DFT results

HSE06 gives CuBe2GaTe4 (I-42m) a high-frequency dielectric constant ε∞ of 7.97, a lowest optical phonon frequency at Γ of 78 cm^-1 and a highest Γ-point phonon frequency including LO–TO splitting of 488 cm^-1.
PBEsol gives Ti₂SnC MAX phase a resistivity ρ at 300 K of 13.3 uOhm cm.
r2SCAN predicts that ordered In₀.₂₅Al₀.₇₅ (Pm3̄m, #221) has a V/N of 18.4 Å^3/atom.
In the lab, Ni2TiAl (Fm-3m) shows a band gap of 0 eV (Heusler, a metal, no gap). PBEsol predicts that L21-Ni₂TiAl has a calculated E_gap of 0.00 eV.
r2SCAN+rVV10 predicts that RbLuSe2 (R-3m) has a magnetic moment per atom of 0.00 Bohr magnetons per atom.
PBEsol with the coupling to phonons predicts that HfBeSi (P6₃/mmc, #194) has an electronic specific heat coefficient γ of 0.99 mJ/(mol K²).
r2SCAN gives SrAgP (P6₃/mmc, #194) a magnetic moment per atom of 0.00 Bohr magnetons per atom.
r2SCAN gives KMgAs (P4/nmm, #129) a lattice thermal conductivity along the most conductive direction at 300 K (BTE, r2SCAN) of 5.76 W/(m K), a Λ at κ_cum/κL = 0.5 (r2SCAN phonon BTE, 300 K) of 22.1 nm, an average LTC at 300 K excluding isotope scattering, from r2SCAN Boltzmann transport calculations of 4.54 W/(m K), a four-phonon contribution to the total scattering rate of heat-carrying phonons at 300 K (BTE, r2SCAN) of 12 %, a κ_lat along the a axis at 300 K from the phonon Boltzmann equation in r2SCAN of 5.76 W/(m K) and a lattice contribution to the thermal conductivity along b at 300 K (Boltzmann transport, r2SCAN meta-GGA) of 5.76 W/(m K).